Hf2GaO (Cm, #8)
functional: HSE06
V/N: 15.4 Å³ per atom

VRh2Pt (P4/mmm, #123)
functional: PET-OMAD-S (machine-learned potential)
elastic tensor component C44: 190.0 GPa
ν_VRH: 0.254
longitudinal wave velocity of the polycrystalline aggregate: 5.885 km/s
v_t (polycrystal): 3.379 km/s
θ_D from elastic constants: 468.4 K